Simulation summary

Compound; Symmetry; Functional; V/N [Å³ per atom]
cubic MnNiSn; F-43m, cubic; DFT (LDA); 16